In6SbAs4P (Cm, no. 8), neutral Sb-on-In antisite (site 4 of 4), 36 atoms per supercell by r2SCAN meta-GGA (remark: doubtful) => net spin magnetization integrated over the cell 0.250 μ_B, maximum local spin moment 0.047 μ_B
HfGeO4 (I41/a), neutral Ge vacancy, 24-atom cell by DFT (PBE) => net spin magnetization integrated over the cell 4 μ_B, maximum local spin moment 0.594 μ_B
cobalt sulphate (CoSO4) (Cmcm, no. 63), N substituting for O (1-fold site), 1-in-24 replacement by r2SCAN meta-GGA => net spin magnetization integrated over the cell 19 μ_B, maximum local spin moment 2.675 μ_B
alpha-trisilicon tetranitride (P31c, no. 159), S substituting for N (site 2 of 4), 1-in-16 replacement by PW91 => net spin magnetization integrated over the cell 0.937 μ_B, maximum local spin moment 0.041 μ_B
spinel dizinc stannate (Fd-3m, no. 227), neutral Zn vacancy defect, 28 atoms per supercell by r2SCAN meta-GGA => net spin magnetization integrated over the cell 2 μ_B, maximum local spin moment 0.177 μ_B
antifluorite dilithium selenide, As substituting for Se, 1-in-16 replacement by r2SCAN meta-GGA => net spin magnetization integrated over the cell 1 μ_B, maximum local spin moment 0.312 μ_B
Li3SbTe4 (P-43m, no. 215), P substituting for Te, 1-in-16 replacement by r2SCAN meta-GGA => net spin magnetization integrated over the cell 1 μ_B, maximum local spin moment 0.293 μ_B
VOCl (Pmmn), Se substituting for Cl, under +1.5% of biaxial strain in the (001) plane, 25% Se by vdW-DF-C09 => net spin magnetization integrated over the cell 7 μ_B, maximum local spin moment 1.795 μ_B
TiRuIr2O8 (titanium ruthenium iridium oxide) (Pmmm, no. 47), neutral Ru-on-Ir antisite (site 2 of 2), 24 atoms per supercell by DFT-LDA (remark: doubtful) => net spin magnetization integrated over the cell 0.001 μ_B
β-Ge3N4 (P63/m), neutral Ge vacancy, 28-atom cell by optB86b-vdW => net spin magnetization integrated over the cell 4 μ_B, maximum local spin moment 0.642 μ_B
RbMnSb (rubidium manganese antimonide) (P4/nmm, no. 129), vanadium substituting for Mn, -1.5% biaxial strain in the (001) plane (indexed on the ordered cell), 1 in 8 by DFT (PBEsol) => net spin magnetization integrated over the cell 2 μ_B, maximum local spin moment 3.722 μ_B
ordered Ga0.8Al0.2P (Imm2, no. 44), neutral Ga vacancy defect (site 2 of 2), 30 atoms per supercell by DFT (PBE) (remark: doubtful) => net spin magnetization integrated over the cell 0.272 μ_B, maximum local spin moment 0.083 μ_B
chalcopyrite AGS (I-42d, no. 122), neutral Ag vacancy defect, 32 atoms per supercell by LAK (remark: doubtful) => net spin magnetization integrated over the cell 0.914 μ_B
ordered Sn0.5Si0.5C (P3m1, no. 156), Al substituting for Sn (site 1 of 3), 1-in-9 replacement by DFT (PBEsol) (remark: doubtful) => net spin magnetization integrated over the cell 0.248 μ_B, maximum local spin moment 0.017 μ_B
Cd2MnS3 (cadmium manganese sulfide) (P3m1, no. 156), Cl substituting for S (next to 3 Cd and 1 Mn), 1-in-12 replacement by r2SCAN meta-GGA (remark: not the ground state; doubtful: the moment doesn't fit the electron count, so bands are partly filled on this k-mesh) => net spin magnetization integrated over the cell 19.8 μ_B, maximum local spin moment 4.285 μ_B
In3GaAl2N6 (P1), neutral In vacancy (site 3 of 3), 24-atom cell by r2SCAN meta-GGA => net spin magnetization integrated over the cell 3.001 μ_B, maximum local spin moment 0.557 μ_B
ordered In0.5Ga0.5N (I-42d, no. 122), Cd substituting for Ga, 1-in-8 replacement by PBEsol+D3(BJ) (remark: doubtful) => net spin magnetization integrated over the cell 0.402 μ_B, maximum local spin moment 0.033 μ_B
ordered In0.5Ga0.5S, neutral Ga vacancy defect in a sheet, 36 atoms per supercell by r2SCAN meta-GGA (remark: doubtful: the moment doesn't fit the electron count, so bands are partly filled on this k-mesh) => net spin magnetization integrated over the cell 0.557 μ_B, maximum local spin moment 0.031 μ_B
low cristobalite (silicon dioxide), B substituting for Si, 1-in-8 replacement by DFT-LDA => net spin magnetization integrated over the cell 1 μ_B, maximum local spin moment 0.187 μ_B
cubic gadolinium(III) oxide, neutral Li interstitial defect, 40 atoms per supercell by DFT (PBE) => net spin magnetization integrated over the cell 111 μ_B, maximum local spin moment 6.770 μ_B
rock-salt RbH (Fm-3m), neutral H interstitial, 32-atom cell by DFT (PBEsol) => net spin magnetization integrated over the cell 1 μ_B, maximum local spin moment 0.018 μ_B
NaLiBa2H6 (sodium lithium barium hydride) (Fm-3m, no. 225), Cd substituting for Na, 1-in-4 replacement by DFT (PBE) (remark: doubtful) => net spin magnetization integrated over the cell 0.333 μ_B, maximum local spin moment 0.004 μ_B
Na3Cl2I (P-3m1, no. 164), S substituting for I, +2.4% biaxial strain in the (0001) plane (indexed on the ordered cell), 1 in 4 by PW91 (remark: doubtful) => net spin magnetization integrated over the cell 1 μ_B
Al3AsSb2 (P3m1, no. 156), Si substituting for Sb (site 1 of 4), 1-in-12 replacement by DFT (PBE) (remark: doubtful) => net spin magnetization integrated over the cell 0.106 μ_B, maximum local spin moment 0.014 μ_B
bismuth telluride chloride (BiTeCl) (P6_3mc, no. 186), Sb substituting for Te, doped with 12.5% antimony, biaxially strained by +4.5% in the ordered crystal's own (0001) plane by HSE06 hybrid DFT (remark: doubtful) => net spin magnetization integrated over the cell 1 μ_B
CrF3 (R-3c), neutral Cr interstitial, 32-atom cell by DFT (PBEsol) => net spin magnetization integrated over the cell 30 μ_B
θ-Al2O3 (C2/m), N substituting for O (site 2 of 3), 5.56% N by PBE+D4 => net spin magnetization integrated over the cell 1 μ_B, maximum local spin moment 0.886 μ_B
2H-WSe2 (P63/mmc), neutral W-on-Se antisite, 24-atom cell by DFT (PBE) (remark: doubtful: the moment doesn't fit the electron count, so bands are partly filled on this k-mesh) => net spin magnetization integrated over the cell 1.655 μ_B, maximum local spin moment 0.843 μ_B
ordered Mg0.25Zn0.75O (P3m1, no. 156), Cu substituting for Mg, 1-in-4 replacement by DFT (PBEsol) => net spin magnetization integrated over the cell 0.999 μ_B, maximum local spin moment 0.579 μ_B
LiNbO3-type ScFeO3 (R3c), neutral Fe-on-Sc antisite, 40-atom cell by r²SCAN+rVV10 => net spin magnetization integrated over the cell 5 μ_B, maximum local spin moment 4.036 μ_B
R-phase BFO, neutral O vacancy defect, 30 atoms per supercell by WC => net spin magnetization integrated over the cell 0.008 μ_B, maximum local spin moment 3.709 μ_B
YNbO4 (P2/c), neutral Y vacancy, 24-atom cell by DFT (PBEsol) => net spin magnetization integrated over the cell 3 μ_B, maximum local spin moment 0.443 μ_B